Cr2NiPt (I4/mmm) | PBE | maximum local magnetic moment 2.24 Bohr magnetons | net magnetization 0.00 T | magnitude of the spin polarisation P at the Fermi energy 0.0 %